Simulation summary

- CsScSe<sub>2</sub>O<sub>6</sub> (space group R-3m): PBE calculated density 3.78 g/cm3, energy above the lowest-energy combination of other phases 6 meV/atom, atomization energy per atom 4.62 eV/atom